Computed values

monoclinic Y3Sc3AsTe5 (space group Cm) by HSE06 → calculated electronic band gap 0.00 eV
monoclinic Sc4Te3S4 (space group C2/m) by PET-OMat-S (machine-learned potential) (remark: without LO-TO splitting) → highest phonon wavenumber at q = 0 (without LO–TO splitting) 319 1/cm